antimony telluride in Pnma, #62, (201)-oriented surface
functional: r²SCAN+rVV10
γ_surf: 0.23 J/m2